{"formula": "Hf2ZnC", "sg": "P21/m", "case": "neutral C vacancy, 32-atom cell, from the pure elements", "xc": "MACE-MPA-0 (machine-learned potential)", "defect formation energy [eV]": 2.59}
{"formula": "Pt3NiO8", "case": "point defect V_{O}⁰ (next to 1 Ni and 2 Pt) in a sheet, cell size N_atoms = 36", "xc": "BEEF-vdW", "ionization energy [eV]": 7.43}
{"formula": "Na2CdSnSe4", "sg": "I-42m", "xc": "PET-OMAD-S (machine-learned potential)", "average volume per atom [Å3/atom]": 24.5}
{"formula": "ordered Sr0.8Ca0.2O", "sg": "I4/m", "case": "(110) slab, t_film = 11.3 Å", "xc": "r2SCAN+D4", "computed bandgap energy [eV]": 2.67}
{"formula": "Sn4S6SeTe", "sg": "R3m", "case": "neutral Te-on-S antisite (site 1 of 2), 24-atom cell, from the pure elements", "xc": "hybrid DFT (HSE06)", "remark": "doubtful: it includes the strain energy of another functional's geometry", "defect formation energy [eV]": 0.68}
{"formula": "PdAg3", "sg": "P63/mmc", "case": "(10-11) slab, t_film = 10.1 Å", "xc": "hybrid DFT (HSE06)", "computed bandgap energy [eV]": 0.00}
{"formula": "InSnSe3", "case": "neutral Sn-on-Se antisite in a sheet, 30-atom cell", "xc": "hybrid DFT (HSE06)", "computed largest energy gap near the Fermi level [eV]": 1.252, "computed energy gap between occupied and unoccupied states [eV]": 1.252}
{"formula": "Cu4Zn5", "sg": "I4/mmm", "case": "point defect Hg_{Zn} (next to 6 Cu and 6 Zn), substitution level 1/15", "xc": "DFT (r2SCAN)", "substitution energy [eV]": 0.86}